First-principles data

| crystal | space group | case | functional | remark | E_f [eV atom⁻¹] |
|---|---|---|---|---|---|
| Ag2TaNbO6 | R3 | - | optB88-vdW | doubtful: it includes the strain energy of another functional's geometry | -2.21 |
| MoReS4 | - | freestanding sheet | PBE | - | -0.59 |
| Ca2SbBr | P-6m2 | - | PBEsol | - | -1.33 |
| Ag3Cu3Sn2 | Pmm2 | - | LDA | - | 0.07 |
| ZrTiN2 | P4/mmm | - | PBE | - | -1.67 |
| Li2AuAgZn2 | P-6m2 | - | PBEsol | doubtful: it includes the strain energy of another functional's geometry | -0.27 |
| Nb2IrCo5 | Amm2 | - | PBEsol | - | -0.29 |
| Ta2MoN3 | P-6m2 | - | SevenNet-l3i5 (machine-learned potential) | - | -0.85 |
| LuFe6Ge3Si3 | P-6m2 | spins ferromagnetic | PBEsol | - | -0.48 |
| RbSnI3 | Pm-3m | - | SevenNet-0 (machine-learned potential) | - | -1.03 |
| Ir2RuCuAl8 | Cmmm | - | SevenNet-0 (machine-learned potential) | - | -0.57 |
| MgPtO2 | R-3m | - | SCAN | doubtful: it includes the strain energy of another functional's geometry | -1.66 |